Simulation summary

Compound  Space group  Functional  ΔEf [eV per atom]
CsYHgSe3  Cmcm  revPBE  -1.18